[r2SCAN+D3(BJ)-ATM] AlB3N4 [#44] (remark: doubtful): hole mass (harmonic mean over directions) = 1.135 m_e
[LAK] GaInPAs [#115], +1.5% equibiaxial strain in (001), other strain components zero: hole mass (harmonic mean over directions) = 0.143 m_e, energy relative to the unstrained cell = 5.594 meV/atom, mean in-plane stress, positive in tension = 2.283 GPa
[GFN1-xTB (tight binding)] Ge7Si3 [R3m] (remark: doubtful: the gap is so narrow that the bands may be inverted): hole mass (harmonic mean over directions) = 0.088 m_e
[r²SCAN] orthorhombic zinc silicon nitride [#33]: hole mass (harmonic mean over directions) = 1.176 m_e
[GGA-PBE] cubic BaTiO3 [Pm-3m], at 2 GPa (remark: doubtful: the differences between the cells may be largely numerical noise or rounding): hole mass (harmonic mean over directions) = 1.138 m_e
[PBEsol+D3] alpha-beryllium chloride [#72], (001)-plane biaxial strain: +2.4%: hole mass (harmonic mean over directions) = 3.334 m_e
[mBJ] Bi3AlO6 [R3] (remark: doubtful): hole mass (harmonic mean over directions) = 1.880 m_e
[GGA-PBEsol] ordered Ti0.5Hf0.5O2 [#65], (001)-plane biaxial strain: -1.6%: hole mass (harmonic mean over directions) = 1.818 m_e, energy relative to the unstrained cell = 7.391 meV/atom, mean in-plane stress, positive in tension = -6.356 GPa
[r2SCAN+rVV10] SnZr2Hf2S10 [#164], (0001)-plane biaxial strain: -0.75%: hole mass (harmonic mean over directions) = 0.720 m_e
[r²SCAN] B6N5P [Cm], +1% biaxial strain in the (010) plane (remark: doubtful): hole mass (harmonic mean over directions) = 0.318 m_e
[GFN1-xTB (tight binding)] ZrS2 [P21/c], +1.6% biaxial strain in the (010) plane, other dimensions held: hole mass (harmonic mean over directions) = 0.803 m_e, energy relative to the unstrained cell = 4.713 meV/atom, mean in-plane stress, positive in tension = 2.172 GPa
[GGA-PBEsol] Ga5YN6 [#164] (remark: doubtful): hole mass (harmonic mean over directions) = 0.987 m_e
[r2SCAN+D3(BJ)] HfSnS4 [P-3m1], -0.8% uniaxial strain along [11-20]: hole mass (harmonic mean over directions) = 0.935 m_e, energy relative to the unstrained cell = 0.669 meV/atom, uniaxial stress, positive in tension = -1.126 GPa
[GGA-PBE] ZrHfSiGeO8 [#119], (001)-plane biaxial strain: +3.6% (remark: doubtful): hole mass (harmonic mean over directions) = 2.516 m_e
[GGA-PBE] CdZn5O6 [Cm], +0.8% biaxial strain in the (100) plane: hole mass (harmonic mean over directions) = 0.302 m_e, energy relative to the unstrained cell = 0.758 meV/atom, mean in-plane stress, positive in tension = 1.274 GPa
[GGA-PBE] TaAg2SbO6 [#148], +1.8% [1-100]/[0001] shear strain (remark: doubtful): hole mass (harmonic mean over directions) = 1.999 m_e
[r²SCAN] ZnSnO2 [P4mm] (remark: doubtful): hole mass (harmonic mean over directions) = 0.878 m_e
[GGA-PBE] Ti2N2O [#36], +1.2% [100]/[001] shear strain (remark: doubtful): hole mass (harmonic mean over directions) = 1.849 m_e
[r2SCAN+D3(BJ)-ATM] MgZnO2 [P-3m1], -2.4% uniaxial strain along [11-20]: hole mass (harmonic mean over directions) = 1.252 m_e, energy relative to the unstrained cell = 4.921 meV/atom, uniaxial stress, positive in tension = -7.085 GPa
[optB88-vdW] magnesium chromate [#63]: hole mass (harmonic mean over directions) = 2.042 m_e
[TASK] HfZr3Se8 [P-43m] (remark: doubtful): hole mass (harmonic mean over directions) = 0.831 m_e
[GGA-PBEsol] ordered Sn0.5Si0.5C [#156], uniaxial strain ∥ [0001]: -1%: hole mass (harmonic mean over directions) = 0.474 m_e, energy relative to the unstrained cell = 1.745 meV/atom, uniaxial stress, positive in tension = -4.050 GPa
[r2SCAN+D3(BJ)] mercurous bromide [#139], under uniaxial strain of +1.6% in the [100] direction, other dimensions fixed (remark: doubtful): hole mass (harmonic mean over directions) = 0.760 m_e
[MS2] GeSi2N4 [Pm]: hole mass (harmonic mean over directions) = 1.237 m_e
[mBJ] AlInCu2O4 [#10] (remark: doubtful): hole mass (harmonic mean over directions) = 1.367 m_e
[vdW-DF] CdSnO2 [#99]: hole mass (harmonic mean over directions) = 1.568 m_e
[GGA-PBE] ordered Al0.5Sc0.5N [#123]: hole mass (harmonic mean over directions) = 0.296 m_e
[r²SCAN] ScCaRbN2 [#115] (remark: doubtful): hole mass (harmonic mean over directions) = 3.568 m_e
[r²SCAN] ordered AlAs0.5Sb0.5 [#156]: hole mass (harmonic mean over directions) = 0.262 m_e, shear modulus (Hill average) = 36.66 GPa, Young's modulus (Hill average) = 92.24 GPa, elastic constant C11 = 116.3 GPa, elastic constant C12 = 41.25 GPa
[DFT-LDA] Mg6O5S [#10], uniaxial strain ∥ [010]: -1.5% (remark: doubtful): hole mass (harmonic mean over directions) = 0.522 m_e
[GGA-PBE] BaSrTi2O6 [Amm2], +0.75% uniaxial strain along [001] (remark: doubtful): hole mass (harmonic mean over directions) = 1.259 m_e
[r²SCAN] ordered Cd0.5Zn0.5S [#160], uniaxial strain ∥ [0001]: -2.4%: hole mass (harmonic mean over directions) = 0.394 m_e, energy relative to the unstrained cell = 4.093 meV/atom, uniaxial stress, positive in tension = -2.240 GPa